First-principles data

1. Sr3TiFe2O9 [P-3m1], neutral Sr vacancy defect (site 2 of 2), 45-atom supercell: DFT-HSE06 DOS near E_F (about ±0.4 eV) 0.032 states/eV per atom, electron spin polarization in an energy window around E_F 7.74 %, net μ_spin per cell 22 Bohr magnetons, largest on-site spin moment 3.978 Bohr magnetons
2. Sc2AuAg3 [P4mm], Ga substituting for Au, 1 in 4: vdW-DF3-opt2 DOS near E_F (about ±0.4 eV) 0.361 states/eV per atom
3. YIrZn [P31m]: DFT (LDA) DOS near E_F (about ±0.4 eV) 0.473 states/eV per atom
4. IrCuZn6 [Pmm2], Cu-site Ni, substitution level 1/4: DFT-r2SCAN DOS near E_F (about ±0.4 eV) 0.286 states/eV per atom
5. V6PdAl [Pm-3], neutral vanadium vacancy defect, 32-atom supercell: MS-PBEl DOS near E_F (about ±0.4 eV) 1.194 states/eV per atom
6. TaNbW2C3 [R3m], Si substituting for C (site 3 of 3), 1 in 12: DFT-HSE06 DOS near E_F (about ±0.4 eV) 0.345 states/eV per atom
7. β′-Mg9Si5, Mg-site Li (4-fold site), substitution level 1/18: DFT-HSE06 DOS near E_F (about ±0.4 eV) 0.180 states/eV per atom
8. U3Al2Si3 [I4cm]: DFT-PBEsol DOS near E_F (about ±0.4 eV) 1.775 states/eV per atom, electron spin polarization in an energy window around E_F 15.46 %, largest on-site spin moment 1.302 Bohr magnetons
9. TiAl [P3m1], neutral Al vacancy defect (site 2 of 5), 40-atom supercell: MS-B86bl DOS near E_F (about ±0.4 eV) 0.836 states/eV per atom
10. Y3IrPtAgIn3 [P3]: DFT-HSE06 DOS near E_F (about ±0.4 eV) 0.445 states/eV per atom
11. CrIn2Se4 [Imma], neutral Cr on the In site (6-fold site), 28-atom supercell: DFT-PBEsol DOS near E_F (about ±0.4 eV) 0.332 states/eV per atom, electron spin polarization in an energy window around E_F 0.22 %, net μ_spin per cell 15.89 Bohr magnetons, largest on-site spin moment 3.040 Bohr magnetons
12. BaPtGa2 [R-3m], Ba-site Sr, substitution level 1/8: DFT-PBEsol DOS near E_F (about ±0.4 eV) 0.669 states/eV per atom
13. Ta3W13 [Amm2], neutral C interstitial, 32-atom cell: DFT-HSE06 DOS near E_F (about ±0.4 eV) 0.298 states/eV per atom
14. Sr2Cu4GeP3 [P-4m2], neutral Cu vacancy defect (site 2 of 3), 40-atom supercell: DFT-r2SCAN DOS near E_F (about ±0.4 eV) 0.320 states/eV per atom
15. HfPd5Cu2 [C2/m], neutral Hf vacancy defect, 32-atom supercell: optPBE-vdW DOS near E_F (about ±0.4 eV) 0.716 states/eV per atom
16. Mg2Y3Au2AgIn [Cm], Pt substituting for Au, 1 in 6: r2SCAN+SOC DOS near E_F (about ±0.4 eV) 0.610 states/eV per atom
17. Ca2MnNi4As3 [P-4m2]: DFT-r2SCAN (remark: not the ground state) DOS near E_F (about ±0.4 eV) 0.597 states/eV per atom, electron spin polarization in an energy window around E_F 1.68 %, largest on-site spin moment 3.865 Bohr magnetons
18. NbSnPtS6 [P3m1], neutral S vacancy defect (site 2 of 6), 36-atom supercell: rev-vdW-DF2 DOS near E_F (about ±0.4 eV) 0.236 states/eV per atom
19. Nb2Ni3Si [P63/mmc]: vdW-DF3-opt2 DOS near E_F (about ±0.4 eV) 1.274 states/eV per atom
20. Cu3AsS4 [P-43m], Cu-site Sn, substitution level 1/12: PBEsol+D3 DOS near E_F (about ±0.4 eV) 0.401 states/eV per atom
21. Sc4CN [C2/m]: DFT (LDA) DOS near E_F (about ±0.4 eV) 0.743 states/eV per atom
22. PtSSe [P3m1], neutral S on the Se site (site 2 of 4), 36-atom supercell: r2SCAN+D3(BJ) DOS near E_F (about ±0.4 eV) 0.117 states/eV per atom
23. ZrNbCN [Pmm2], N-site Se (next to 4 Nb and 2 Zr), substitution level 1/8: r2SCAN+rVV10 DOS near E_F (about ±0.4 eV) 0.267 states/eV per atom
24. HfPdIn2 [P4/mmm], In-site Ge, substitution level 1/16: DFT-PBEsol DOS near E_F (about ±0.4 eV) 0.404 states/eV per atom